Simulation summary

1. BaCaAl4O8 (space group Pm): DFT-PBEsol median optical transition energy 11.04 eV
2. ZnGeP₂ (space group Fdd2, orthorhombic): DFT-r2SCAN median optical transition energy 4.476 eV
3. Pb₄CdSe₅ (space group I4/mmm, tetragonal): DFT-PBEsol median optical transition energy 2.383 eV
4. Y₅AgSe₈ (space group I-4, tetragonal), applied [001]–[100] shear of +2.25%: DFT-r2SCAN median optical transition energy 4.668 eV, ΔE vs. the undeformed cell 0.973 meV atom⁻¹, shear stress σ_s 0.579 GPa